Within r2SCAN+rVV10, orthorhombic YGe(001) on top of orthorhombic IrSi(010) is found to have a separation work of 2.68 J/m^2, a shortest nearest-neighbour distance across the interface of 2.42 Å and a CPD of -1.80 eV.
bilayer LaHBr2 was studied in r2SCAN+rVV10, where its interfacial work of separation equals 0.193 J/m^2, its tangential stiffness equals 10.3 GPa/nm and its gap between the layers' outermost nuclei equals 3.10 Å.